Crystal; System; Theory; Remark; Ru 3d5/2 core-level binding energy relative to EF (calibrated against one experimental peak) [eV]; Ru 3d5/2 BE shift from the substrate signal [eV]
clean Ru(0001) surface; "surface Ru atom (bonded to H and 9 Ru; level with the adsorbate-free surface's top heavy atom; one of 4 alike) beside reacted H2Se (split into Se (on Ru) and 2 × H (on Ru)), at a coverage of 0.99/nm²"; PBEsol ΔSCF on r²SCAN+rVV10 geometries; "its lab check passed, but had no case like this; other products may be lower"; 279.70; -0.29